First-principles data

At the PBE+D3(BJ) level, ZrHfSe₄ (C2/m) ([010], [001] shear strain component = +2.25%) shows a lowest optical phonon at the zone centre (negative if imaginary) of 58.71 cm⁻¹.
According to PBEsol, ZnMgO₂ (P4mm) (-0.75% uniaxial deformation along [001]) has a lowest optical phonon at the zone centre (negative if imaginary) of 98.63 cm⁻¹, a mean electronic relative permittivity of 4.193, a long-wavelength refractive index (mean over directions) of 2.048 and a birefringence (extraordinary less ordinary index) of -0.037.